Calculated properties

We ran r2SCAN on a (100)-oriented ZrCuSiP surface (P4/nmm) (3.6 Å thick layer) (remark: doubtful: it includes the strain energy of another functional's geometry) and found that its surface formation energy is 1.7 J/m².